First-principles data

Within r2SCAN meta-GGA, LaMgRh2 in Fm-3m is found to have a volume of 19.0 Å³/atom.